Calculated properties

Compound & Case & Method & Remark & Result \\
\hline
amorphous In-Ga-Zn-O (In:Ga:Zn = 1:2:1) & Ga atom (bonded to 4 O; to 5 O without the defect; 3.60 Å from the defect) at interstitial H (charge -1; as a hydroxyl; nearest metals Zn at 2.5 Å, Zn at 2.5 Å, Zn at 2.5 Å, Ga at 3.2 Å and Ga at 3.2 Å) & DFT (r2SCAN) & not checked against measurements; a learned potential made the glass; metals trap two of the electrons, and in HSE06 such forms are almost never as stable as charge +1; includes a lasting rearrangement of the glass; without the cell's charged background, about 0.2 eV higher per unit of positive charge; with the core hole its sign may differ & initial-state Ga 1s binding-energy shift (relative to its element's mean in the defect-free film) 0.60 eV; initial-state Ga 1s binding-energy shift (relative to the same atom without the defect) 0.13 eV \\
W(001)/orthorhombic Hf$_{0.5}$Zr$_{0.5}$O$_2$/W(001) stack with 6.0 extra O atoms per nm² & W atom (bonded to 1 O at 1.85 Å and 7 W at 2.62 to 3.23 Å; 3.1 Å from the defect's centre; in the electrode's outer plane that the polarization points away from) at F on O's site (1.9 Å into the orthorhombic Hf0.5Zr0.5O2 from the electrode's outer plane that the polarization points away from) in a stack & PBEsol ΔSCF on r2SCAN geometries & atoms' shifts narrowly missed their lab check; one small model of the interface; the stack has a lower, rebuilt form & core-level W 4f binding-energy shift (relative to the same atom without the defect) -0.24 eV; initial-state part of the W 4f shift (relative to the same atom without the defect) -0.23 eV; final-state (screening) part of the W 4f shift (relative to the same atom without the defect) -0.01 eV \\
gas-phase dissociative electron attachment e⁻ + Al(nPr)Cl2 → AlCl2 + nPr⁻ & - & B2GP-PLYP-D3(BJ)//ωB97X-D3(BJ) & not checked against measurements & thermochemical threshold energy at 0 K 3.44 eV \\
atomic F adsorbed on GaN(0001), with three Cl for every four top Ga atoms & coverage of 0.95 nm⁻² & r2SCAN+rVV10 & the slab has an unscreened polarization field; at best metastable, as a reacted form is lower in r2SCAN+rVV10 & shortest bond from adsorbate F to surface Ga 1.78 Å \\